Computed values

DFT-PBEsol predicts that a Va_Rh^{0} center in Rh4ZnGe2 [P4/mmm, tetragonal] (28-atom supercell, elemental reference states) has a formation enthalpy of 1.43 eV.
DFT-r2SCAN predicts that an Y_Sc^{0} center (site 1 of 3) in YSc3Cu4 [P4/mmm, tetragonal] (32-atom supercell, elemental reference states) has a formation enthalpy of 0.29 eV.
r2SCAN+rVV10 gives a neutral Al interstitial in Ti2AlSn [P4/mmm] (32-atom cell, from the pure elements) a formation enthalpy of 3.55 eV.
r2SCAN-L predicts that a neutral Ta vacancy (next to 8 Ta) in Ta10Nb3 [P-1] (26-atom cell, Ta-rich) (remark: doubtful: it includes the strain energy of another functional's geometry) has a formation enthalpy of 2.83 eV.